Computed values

r²SCAN predicts that an O atom (bonded to 1 In and 3 Zn; to 1 Ga and 2 Zn without the defect; 2.50 Å from the defect) at interstitial H (charge -1; as H on metal; nearest metals Ga at 1.6 Å, Zn at 1.8 Å, Zn at 2.9 Å, Ga at 3.1 Å and Zn at 3.5 Å) in amorphous-phase InGaZnO4 (remark: such values missed their lab check; a learned potential made the glass; usually not the lowest form at this charge; includes a lasting rearrangement of the glass; the sign means little, as η is near 1) has a C_Q (e²qQ/h) of ¹⁷O of -2.84 MHz and a quadrupolar asymmetry parameter ηQ of 0.94.